Task: estimate the DFT-PBE result for a gamma-LiAlO2(001) slab (thickness t = 7.9 Å).
Answer: specific surface energy 1.58 J m⁻²

Q: What does SevenNet-l3i5 (machine-learned potential) give for a NbW(010) slab (Cmme, #67) (thickness t = 9.1 Å)?
A: The specific surface energy is 2.70 J m⁻².

Q: What does RPBE give for a CoNiSi2(010) slab (Pmn2_1, #31) (thickness t = 5.2 Å) (remark: doubtful: it includes the strain energy of another functional's geometry)?
A: The specific surface energy is 2.41 J m⁻².

Q: What does PET-OMAD-S (machine-learned potential) give for the (10-10) surface of wurtzite BP (P63mc) (13.8 Å film)?
A: The specific surface energy is 1.75 J m⁻².